First-principles data

At the BEEF-vdW level, a Ni5Sn(100) slab in Cmmm, No. 65 (5.5 Å film) shows a vacuum work function of 4.91 eV.
At the DFT (r2SCAN) level, GeSi2C2Sn in Pmm2, No. 25 shows a cell length a of 3.146 angstrom, a cell length b of 11.51 angstrom and a c lattice constant of 4.905 angstrom.